DFT results

Task: estimate the PBEsol result for a neutral Ni interstitial in IrPtNi2Si4 [Pm] (32-atom cell).
Answer: largest shift of a host atom 0.227 Å

Q: What does PBEsol give for a neutral Mg interstitial in MgZn3O4 [P3m1] (32-atom cell)?
A: The largest shift of a host atom is 0.546 Å.

Q: What does PBEsol give for the neutral Fe self-interstitial in elemental iron [Fm-3m] (27-atom supercell) (remark: doubtful)?
A: The largest shift of a host atom is 0.923 Å.

Task: estimate the PBEsol result for a neutral interstitial F atom in GaAlO3 [R32] (40-atom supercell).
Answer: largest shift of a host atom 0.227 Å